{"formula": "cubic silicon", "sg": "Ia-3", "case": "uniaxial strain ∥ [110]: -3%", "xc": "TM", "strain energy per atom [meV atom⁻¹]": 8.442, "uniaxial stress (tension positive) [GPa]": -4.882}
{"formula": "orthorhombic copper silver vanadium oxide CuAg3V4O12", "sg": "Immm", "case": "ε_biax = +1.5% in the (001) plane", "xc": "CHGNet 0.3.0 (machine-learned potential)", "strain energy per atom [meV atom⁻¹]": 4.176, "average in-plane normal stress (+ tensile, − compressive) [GPa]": 4.123}
{"formula": "trigonal Sn3S2Te4", "sg": "P3m1", "case": "uniaxial strain ∥ [11-20]: +1.5%", "xc": "r2SCAN+D3(BJ)", "remark": "doubtful", "strain energy per atom [meV atom⁻¹]": 1.166}
{"formula": "tetragonal strontium platinum silicide Sr2Pt4Si3", "sg": "I-4m2", "case": "ε_biax = -1% in the (100) plane", "xc": "MACE-MPA-0 (machine-learned potential)", "strain energy per atom [meV atom⁻¹]": 2.219, "average in-plane normal stress (+ tensile, − compressive) [GPa]": -1.823}
{"formula": "ReMoVSe5Te", "sg": "Cm", "case": "+1.8% shear strain between [010] and [100]", "xc": "PET-OMat-S+D3(BJ) (machine-learned potential)", "strain energy per atom [meV atom⁻¹]": 0.577, "shear component of the stress tensor [GPa]": 0.517}
{"formula": "orthorhombic AgFe2SbTe4", "sg": "Aem2", "case": "+2.4% biaxial strain in (001), no Poisson relaxation", "xc": "SevenNet-0 (machine-learned potential)", "strain energy per atom [meV atom⁻¹]": 8.106, "average in-plane normal stress (+ tensile, − compressive) [GPa]": 1.688}
{"formula": "NaTaI6", "sg": "C2/m", "case": "+1% biaxial strain in the (010) plane", "xc": "rev-vdW-DF2", "strain energy per atom [meV atom⁻¹]": 0.644, "average in-plane normal stress (+ tensile, − compressive) [GPa]": 0.288}
{"formula": "tetragonal tin lead selenide Sn4PbSe5", "sg": "I4/m", "case": "uniaxial strain ∥ [100]: +2.4%", "xc": "PET-MAD-S 1.6 (machine-learned potential)", "strain energy per atom [meV atom⁻¹]": 3.500, "uniaxial stress (tension positive) [GPa]": 1.688}
{"formula": "hexagonal manganese iron germanide MnFe6Ge6", "sg": "P6/mmm", "case": "uniaxial strain ∥ [11-20]: +2%", "xc": "SevenNet-l3i5 (machine-learned potential)", "strain energy per atom [meV atom⁻¹]": 2.503, "uniaxial stress (tension positive) [GPa]": 2.921}
{"formula": "rhombohedral Pb4SnSe2Te3", "sg": "R-3m", "case": "ε_biax = +1.5% in the (0001) plane", "xc": "CHGNet 0.3.0 (machine-learned potential)", "strain energy per atom [meV atom⁻¹]": 0.840, "average in-plane normal stress (+ tensile, − compressive) [GPa]": 0.277}
{"formula": "trigonal Hg6S4SeTe", "sg": "P3m1", "case": "uniaxial strain ∥ [11-20]: -2%", "xc": "Stillinger-Weber (force field)", "strain energy per atom [meV atom⁻¹]": 1.860, "uniaxial stress (tension positive) [GPa]": -1.102}
{"formula": "tetragonal FeTi2Ga2 intermetallic", "sg": "P4/mbm", "case": "ε_biax = -3% in the (001) plane", "xc": "PET-OMat-S (machine-learned potential)", "strain energy per atom [meV atom⁻¹]": 15.15, "average in-plane normal stress (+ tensile, − compressive) [GPa]": -6.668}
{"formula": "BaSn2Te3", "sg": "P-3m1", "case": "-1.2% uniaxial strain along [0001]", "xc": "r2SCAN", "strain energy per atom [meV atom⁻¹]": 0.685, "uniaxial stress (tension positive) [GPa]": -0.457}
{"formula": "Mo", "sg": "Im-3m", "case": "-2.4% uniaxial strain along [001]", "xc": "PET-MAD-S 1.6 (machine-learned potential)", "strain energy per atom [meV atom⁻¹]": 7.573, "uniaxial stress (tension positive) [GPa]": -6.488}
{"formula": "gray arsenic", "case": "ε_biax = +1.2% in the (0001) plane", "xc": "r2SCAN+rVV10", "strain energy per atom [meV atom⁻¹]": 2.765, "average in-plane normal stress (+ tensile, − compressive) [GPa]": 1.666}
{"formula": "rocksalt tantalum carbide", "case": "ε_biax = -2.4% in the (111) plane", "xc": "PET-OMat-S (machine-learned potential)", "strain energy per atom [meV atom⁻¹]": 22.74, "average in-plane normal stress (+ tensile, − compressive) [GPa]": -14.30}
{"formula": "tetragonal Co4Rh5Zn intermetallic", "sg": "P4/mmm", "case": "uniaxial strain ∥ [100]: +1%", "xc": "PET-OMat-S (machine-learned potential)", "strain energy per atom [meV atom⁻¹]": 0.729, "uniaxial stress (tension positive) [GPa]": 1.810}
{"formula": "cubic manganese iron arsenide Mn2FeAs", "sg": "F-43m", "case": "+3% biaxial strain in (110), no Poisson relaxation", "xc": "PET-OMat-S (machine-learned potential)", "strain energy per atom [meV atom⁻¹]": 23.29, "average in-plane normal stress (+ tensile, − compressive) [GPa]": 9.319}
{"formula": "Chevrel-phase NpMo6Se8", "case": "+1.5% biaxial strain in (0001), no Poisson relaxation", "xc": "MACE-MPA-0 (machine-learned potential)", "strain energy per atom [meV atom⁻¹]": 3.506, "average in-plane normal stress (+ tensile, − compressive) [GPa]": 1.715}
{"formula": "tetragonal ordered Cd0.8Zn0.2Se", "sg": "I-4", "case": "-3.6% biaxial strain in (001), no Poisson relaxation", "xc": "Stillinger-Weber (force field)", "strain energy per atom [meV atom⁻¹]": 29.27, "average in-plane normal stress (+ tensile, − compressive) [GPa]": -5.207}
{"formula": "rhombohedral LaYSbBi", "sg": "R3m", "case": "uniaxial strain ∥ [11-20]: -1%", "xc": "PET-MAD-S 1.6 (machine-learned potential)", "strain energy per atom [meV atom⁻¹]": 0.608, "uniaxial stress (tension positive) [GPa]": -0.562}
{"formula": "triclinic ordered KSn2Se0.5S3.5", "sg": "P1", "case": "ε_biax = +2% in the (010) plane", "xc": "PET-OMAD-S (machine-learned potential)", "strain energy per atom [meV atom⁻¹]": 2.897, "average in-plane normal stress (+ tensile, − compressive) [GPa]": 0.723}
{"formula": "trigonal tungsten titanium molybdenum sulfide W2TiMoS8", "sg": "P3m1", "case": "+1.6% biaxial strain in (0001), no Poisson relaxation", "xc": "r2SCAN+rVV10", "strain energy per atom [meV atom⁻¹]": 7.769, "average in-plane normal stress (+ tensile, − compressive) [GPa]": 4.316}
{"formula": "ilmenite-type CuVO3", "sg": "R-3", "case": "uniaxial strain ∥ [0001]: +4.5%", "xc": "MACE-MPA-0 (machine-learned potential)", "strain energy per atom [meV atom⁻¹]": 10.39, "uniaxial stress (tension positive) [GPa]": 6.587}
{"formula": "tetragonal ordered Ba0.5Sr0.5TiO3", "sg": "P4/mmm", "case": "ε_biax = +0.8% in the (001) plane", "xc": "r2SCAN", "strain energy per atom [meV atom⁻¹]": 1.597, "average in-plane normal stress (+ tensile, − compressive) [GPa]": 2.849}
{"formula": "monoclinic NiTaNb2W4 intermetallic", "sg": "C2/m", "case": "-3% biaxial strain in (001), no Poisson relaxation", "xc": "PET-OMAD-S (machine-learned potential)", "strain energy per atom [meV atom⁻¹]": 49.49, "average in-plane normal stress (+ tensile, − compressive) [GPa]": -17.97}
{"formula": "tetragonal ordered Ga0.5Al0.5Se", "sg": "I4/mcm", "case": "ε_biax = +1.5% in the (001) plane", "xc": "SCAN+rVV10", "strain energy per atom [meV atom⁻¹]": 1.757, "average in-plane normal stress (+ tensile, − compressive) [GPa]": 0.927}
{"formula": "monoclinic calcium selenite", "sg": "P2_1/c", "case": "ε_biax = +0.75% in the (010) plane", "xc": "r2SCAN", "strain energy per atom [meV atom⁻¹]": 0.399, "average in-plane normal stress (+ tensile, − compressive) [GPa]": 0.914}
{"formula": "tetragonal AgAuZnSiS4", "sg": "I-4", "case": "ε_biax = +1% in the (001) plane", "xc": "PBEsol", "strain energy per atom [meV atom⁻¹]": 0.758, "average in-plane normal stress (+ tensile, − compressive) [GPa]": 0.642}
{"formula": "Hf2SSe3", "sg": "P3m1", "case": "-3% biaxial strain in the (0001) plane, other dimensions held", "xc": "PET-OMat-S+D3(BJ) (machine-learned potential)", "strain energy per atom [meV atom⁻¹]": 19.53, "average in-plane normal stress (+ tensile, − compressive) [GPa]": -4.603}
{"formula": "tetragonal neptunium", "sg": "P4/nmm", "case": "ε_biax = +1% in the (001) plane", "xc": "CHGNet 0.3.0 (machine-learned potential)", "remark": "doubtful: it relaxed to a cell whose proportions differ from the given one's by over 8%", "strain energy per atom [meV atom⁻¹]": 2.090, "average in-plane normal stress (+ tensile, − compressive) [GPa]": 1.708}
{"formula": "hexagonal CrIr3 intermetallic", "sg": "P6_3/mmc", "case": "uniaxial strain ∥ [0001]: +0.75%", "xc": "LDA", "remark": "doubtful", "strain energy per atom [meV atom⁻¹]": 1.379, "uniaxial stress (tension positive) [GPa]": 4.688}